Simulation summary

Crystal & Symmetry & Functional & Electron self-trapping energy [eV] & Energy of the self-trapped electron level below the conduction band edge [eV] \\
\hline
O5V2 & Fdd2, No. 43 & r2SCAN & 0.34 & 0.76 \\